Simulation summary

Within r²SCAN+rVV10, a neutral missing Ni atom (next to 4 Ga, 6 Ni and 2 Pt) in Ga$_2$Ni$_5$Pt (space group I4/mmm) (32-atom supercell, referenced to the pure elements) (remark: doubtful: it includes the strain energy of another functional's geometry) is found to have a formation enthalpy of 1.51 eV. Ge substituting for Si in Co3Si (space group I4/mcm) (1 in 8) was studied in DFT (PBEsol), where its a equals 4.782 angstrom, its c-axis lattice parameter equals 7.255 angstrom, its doped-site bond distance d$_{avg}$, averaged over the 8 nearest neighbours equals 2.367 angstrom and its change in cell volume per atom equals 0.891 %. Mn-site Cd (next to 4 Nb and 4 Ti) in Mn$_4$NbTi$_3$ (space group Pmmm) (25% Cd substitution) was studied in WC (remark: doubtful: the average over energy may be far from the value at the Fermi level itself, and can even change the other way), where its density of states within about 0.4 eV of the Fermi energy equals 0.869 states/eV per atom. The (11-20) surface of Mn2ZnC (space group R3m) (8.4 Å film) was studied in hybrid DFT (HSE06), where its density of states within about 0.2 eV of the Fermi energy equals 0.229 states/eV per atom, its spin polarization around the Fermi energy equals 9.40 % and its largest local magnetic moment (spin contribution) equals 3.267 Bohr magnetons. Within PBEsol+DMFT, Ir$_3$Ni (space group Pmmm) is found to have a maximum long-time d-shell magnetic moment in the paramagnetic phase of 0.135 Bohr magnetons, an instantaneous d-shell moment (maximum over sites) of 1.060 Bohr magnetons and a quasiparticle mass enhancement factor m*/m$_b$ of 1.171. Within DFT (r2SCAN), CoMoTiV (space group F$\bar{4}$3m) is found to have an a of 5.997 angstrom. A (110)-oriented surface of PtTaZn$_2$ (space group P4mm) (t$_{film}$ = 8.0 Å) was studied in HSE03+SOC, where its electron work function equals 4.49 eV. Within GAM, Te substituting for I (site 1 of 2) in CuFeBr2I2 (space group P1) (1 in 8) is found to have a total spin magnetic moment of the cell of 1.002 Bohr magnetons and a largest local magnetic moment (spin contribution) of 3.597 Bohr magnetons.